First-principles data

Within ωB97X-D3(BJ), an intermediate in the gas-phase ligand-exchange reaction RhHCl2 + BH3 → RhH2Cl + BH2Cl (triplet, with both the old and the new bonds, off the path) is found to have a relative entropy at 298 K and 1 bar (vs. separated reactants) of -145.8 J/(mol K), a d(Rh–B) of the additional bond between the reactants of 2.12 Å, a Mayer bond index of the additional Rh–B bond joining the two reactants of 0.45, a d(Rh–H) of the additional bond between the reactants of 1.99 Å, a Mayer bond index of the additional Rh–H bond joining the two reactants of 0.22 and a sum of Hirshfeld atomic charges Σq over the fragment from reactant 1 of 0.11 e. Within DFT-r2SCAN, an O atom (bonded to 1 Ga and 2 Zn at 1.81 to 1.98 Å) in a-In–Ga–Zn–O with cation ratio In:Ga:Zn = 1:3:6 (quenched structure 6, no defects) (remark: such values missed their lab check; a learned potential made the glass) is found to have an oxygen-17 quadrupolar coupling C_Q of 4.21 MHz and a quadrupolar asymmetry of 0.85. The band of the Si-O stretch of OH bonded to Si (mixed with the motion of the slab's own bonds; one mode per cell) at the reacting site before the step O-HfCl3* + H2Se → O-HfCl2(SeH)* + HCl (earlier: HfCl4 binds at O-H and loses Cl as HCl) on α-cristobalite SiO2(101) surface with 4.9 single silanol groups per nm² (supercell cross-section 1.6 nm²) was studied in rev-vdW-DF2 (remark: such values missed their lab check in r2SCAN+rVV10), where its ω_harm equals 946 cm⁻¹. Within DFT-r2SCAN, an O atom (bonded to 3 Ga; 2.79 Å from the defect) at an O vacancy (charge +2; the missing O was bonded to 3 Ga; nearest metals Ga at 2.1 Å, Ga at 2.5 Å, Ga at 2.8 Å, Ga at 3.1 Å and Ga at 3.2 Å) in a-In-Ga-O (cation ratio In:Ga = 1:5) (remark: such values missed their lab check; a learned potential made the glass) is found to have an oxygen-17 quadrupolar coupling C_Q of 5.58 MHz and a quadrupolar asymmetry of 0.60. An In atom (bonded to 6 O and 1 H; to 6 O without the defect; 1.96 Å from the defect) at interstitial H (charge -1; as H on metal; nearest metals In at 1.7 Å, In at 2.0 Å, In at 3.1 Å, In at 3.5 Å and Ga at 3.7 Å) in a-In–Ga–Zn–O with cation ratio In:Ga:Zn = 10:1:1 was studied in DFT-r2SCAN (remark: not checked against measurements; a learned potential made the glass; usually not the lowest form at this charge; without the cell's charged background, about 0.2 eV higher per unit of positive charge; with the core hole its sign may differ), where its initial-state ΔBE(In 1s) vs. the In mean in the defect-free film equals -0.43 eV and its In 1s BE shift (initial state only, same atom, defective minus pristine) equals -0.08 eV. Within r2SCAN on r2SCAN+rVV10 geometries, a freestanding (010)-oriented ZrO2 thin film 6 cation layers thick, cut from the ferroelectric orthorhombic Pca2_1 phase (top and bottom surfaces each with 2 adsorbed HF per 27 Å² cell, polar direction c) (remark: not checked against measurements; sensitive to the arrangement of H) is found to have an absolute vacuum-level difference between the two surfaces of 0.00 eV. Within r2SCAN+rVV10, a loss peak (mostly the scissor of SH2 bonded to Zn) in the infrared difference spectrum (after less before, reacting groups only, field normal to the surface, 20 cm-1 line width) of the step S-H* + HfCl4 → S-HfCl3* + HCl on H2S-covered zinc-blende ZnS(110) (one molecule per topmost Zn, degree of dissociation into SH and H equal to 1/3) (supercell cross-section 1.2 nm²) (remark: not checked against measurements; the product may have lower forms) is found to have an equivalent single-line IR intensity of the bleach (peak-height basis, per cell) of 1.7 km/mol. An ordered monolayer of the amine C12H27N (R-NH2 → RNH2*, R = dodecyl) on adsorbate-free hexagonal-phase La2O3(0001) (2.99 × 10¹⁴ molecules/cm², 2 per cell) was studied in BEEF-vdW on rev-vdW-DF2 geometries (remark: this kind of calculation missed its lab check; such changes were mostly too negative), where its work function shift relative to the uncoated surface, from the vacuum potential step in the absence of band bending equals -1.14 eV. Within HSE06 ΔSCF on r2SCAN geometries, an O atom (neighbours Ga at 1.83 Å (which has 4 O), Ga at 1.87 Å (4 O), Ga at 1.89 Å (5 O)) in amorphous Ga-Zn oxide (Ga:Zn = 5:1) (defect-free, quenched sample 8) (remark: not checked against measurements; a learned potential made the glass) is found to have an O 1s XPS binding energy shift vs. the mean over O atoms in the defect-free film of 0.56 eV. Interstitial Pt in Dy2O3 [Ia-3] was studied in DFT-HSE06 (remark: a lower state may be missing; spin-orbit coupling matters here, and is left out; less sure for a partly filled d or f shell; the host's gap may be too narrow; this method missed its lab check), where its ε(2+/0) − Ev equals 2.46 eV, its Ec − ε(2+/0) equals 3.00 eV, its ε(0/2-) − Ev equals 3.95 eV and its Ec − ε(0/2-) equals 1.51 eV. Within DFT-r2SCAN, interstitial Pt in amorphous Ta75Si25 (atom relaxed after insertion at the largest voids, unweighted mean over sites) (remark: this method missed its lab check; a learned potential made the glass; single hops understate the barrier to diffusion) is found to have an Em of the easiest single hop of 0.89 eV and an E_sol at the TS of the minimum-barrier hop (vs. bulk Pt) of 0.82 eV. Within ωB97M-V/SMD//B3LYP-D4, the reaction Ge(GeH3)(OH)2-GeH3 + OH⁻ (Ge-Ge cleavage, aqueous, Ge cluster model) (+1 explicit H2O, [etchant] = 1 M, associative route) (remark: this method missed its lab check; with so few waters the separated reactants lie too high, so the etchant seems too reactive) is found to have a ΔEel(separated reactants → reactant complex) of -53.8 kJ/mol, an electronic energy of the first transition structure (Ge–O formation accompanied by H transfer) measured from the reactants at infinite separation of -29.6 kJ/mol, an electronic energy of the first intermediate (adduct) relative to the separated reactants of -50.3 kJ/mol, an Eel(TS2, Ge–Ge breaking) − Eel(separated reactants) of -20.7 kJ/mol, a ΔE_elec of INT2 (bond broken, new group on the center) vs. separated reactants of -33.2 kJ/mol and an electronic energy of TS3 (H transfer) relative to the separated reactants of 13.3 kJ/mol. Within RPBE on r2SCAN+rVV10 geometries, an orthorhombic (Pca2_1) ZrO2(001) ferroelectric capacitor with Mo(110) electrodes at zero bias (8 cation planes thick, bcc Mo strained to fit the film, abrupt single-domain model, polarization counted from cubic fluorite, with 1/2 O added and 1/2 H added for each outermost cation at its top interface, polarized away from the top interface) (remark: not checked against measurements) is found to have an out-of-plane electric field Ez inside the film (negative if antiparallel to P) of 0.8 MV/cm. F-43m InP with [Ga_In] = 1.2×10²¹ cm⁻³ (6.25% of In sites) (periodic dopant array, charge state q = 0, cell fixed to the undoped r2SCAN+rVV10 lattice, no SOC) was studied in DFT-r2SCAN (remark: not checked against measurements), where its host-band free-carrier density normalised to the dopant density equals 0.00. Ar at the Mo/α-Al2O3 coincidence phase boundary, (110) plane of Mo against the Al-terminated (0001) plane of α-Al2O3 (most stable interstitial site, one solute atom per 0.77 nm², matched at 11:4 surface cells, rotated by 7.1°, Al2O3 strained by 2.4% and -3.9%) was studied in DFT-r2SCAN (remark: not checked against measurements; an idealized interface, with no sites tried inside the Al2O3; the cell's two interfaces act on each other across the thin layer; an atom of the other material was displaced), where its solute segregation energy, referenced to a substitutional site in bulk Mo (negative values favour segregation) equals -4.92 eV. Within PBEsol ΔSCF on r2SCAN+rVV10 geometries, an O atom (in CO; bonded to C, and to W of the surface; one of 2 alike) of the adsorbed product of the step Co(C5H5)(CO)* → Co(C5H5)* + CO* (earlier: CoCp(CO)2 dissociates at its bond to CO) on clean W(110) (at a coverage of 0.88/nm²) (remark: its lab check passed, but had no case like this; the product may have lower forms) is found to have an O 1s core-level binding energy relative to EF (calibrated against one experimental peak) of 531.19 eV. Within optB88-vdW//rev-vdW-DF2, the reaction Hf(MeCp)* → Hf* + (MeCp)* on Hf/N-terminated HfN(100) (remark: the same calculation in rev-vdW-DF2 missed its lab check; DFT didn't follow the whole path) is found to have a forward activation barrier from the adsorbed reactant of 1.17 eV. The reaction O-H* + SiH(NMe2)3 → O-SiH(NMe2)2* + HNMe2 (first ligand exchange) on hydroxylated anatase TiO2(001) with 4.7×10¹⁴ cm⁻² terminal OH groups (periodic surface cell, 1.28 nm²) was studied in r2SCAN+rVV10 (remark: the saddle covers only a later part of the step), where its zero-point contribution to the forward activation energy, from the start of the path equals 0.04 eV and its change in the transition-state energy on including ZPE, versus separated reactants equals 0.11 eV. the metathesis reaction WH3(O)F + SiH4 → WH4(O) + SiH3F in the gas phase was studied in PW6B95-D3(BJ)//ωB97X-D3(BJ) (remark: not checked against measurements), where its enthalpy change from reactants to products at 298 K equals 75.0 kJ/mol. Within DFT-r2SCAN, the recoil ejection of MoH2 from the surface of pristine Mo(110) after an uptake of 28.6 H atoms nm⁻² (Mo at z_top − 1.59 Å (z_top = highest atom), MoH2 kicked as one unit along the outward normal, bonded to the surface via 6 Mo-Mo and 5 Mo-H, A = 0.84 nm², T = 0 K) is found to have a mean length of its Mo-Mo bonds to the surface before the kick of 3.15 Å, a mean length of its Mo-H bonds to the surface before the kick of 1.89 Å, an average length of the Mo-H bonds within the group before the kick of 1.67 Å, a net Bader (AIM) charge on the group in the pre-recoil state of 0.68 e, an atoms-in-molecules (AIM) charge on the kicked Mo before the impulse of 0.96 e and a mean Bader charge on the bonded H neighbors before the kick of -0.32 e. The point defect Bi_Si in Si2N2O [No. 36] (ground-state structure at each charge state q) was studied in DFT-HSE06 (remark: not checked against measurements), where its ε(+/0) − Ev equals 1.90 eV, its dε(+1/0)/dP, referenced to the VBM equals 26 meV/GPa and its pressure coefficient of the depth of the (+1/0) charge transition level below the conduction band edge equals 31 meV/GPa. Within PW6B95-D3(BJ)//ωB97X-D3(BJ), the gas-phase abstraction Ta((CH3)3CN)(N(CH3)2)3 + CH3 → Ta(CH3C(CH2)(CH3)N)(N(CH3)2)3 + CH4 (remark: the same calculation in ωB97M-V missed its lab check on transition metals' reaction enthalpies) is found to have an enthalpy change from reactants to products at 298 K of -12.9 kJ/mol. Within PBE0-D3(BJ) on r2SCAN+rVV10 geometries, the reaction Si-H + HBr → Si-Br + H2 of one molecule with one Si-H bond in hydrogenated amorphous silicon carbonitride (SiCN:H) with 21% H (modelled as Si46N32C26H28) (at one 1.49 Å bond picked for a low transition state, with the attacked Si bonded to H at 1.49, N at 1.81, C at 1.94 and C at 2.13 Å, and the leaving H to 1 Si) (remark: not checked against measurements; the glass is a bond-switching model; this glass's gap and easiest reactions may be those of defects) is found to have a relative energy ΔE of the reactant complex (free gas + empty glass = 0) of -0.63 eV. Within DFT (LDA), the polar Pca2₁ phase of ZrO2 with 12.5 cat.% Ce (polar-phase (111) in-plane lattice, ε∥ = 0%, this phase in its lowest-energy epitaxial orientation, single quasirandom Zr28Ce4O64 supercell) (remark: not checked against measurements) is found to have a smallest pseudocubic lattice constant of 5.073 Å, an intermediate pseudocubic lattice parameter of 5.097 Å and a largest pseudocubic lattice parameter of 5.239 Å.